Computed values

| compound | symmetry | theory | heat of formation [eV/atom] |
|---|---|---|---|
| Na2La2Hf5Be11 | R-3m | r2SCAN+rVV10 | -0.12 |
| Cs2SnSe3 | Pnma | r2SCAN | -1.06 |
| La<sub>12</sub>Ce<sub>4</sub>OTe<sub>31</sub> | Cm | r2SCAN | -1.62 |
| ScAl3N4 | Cm | r2SCAN | -1.61 |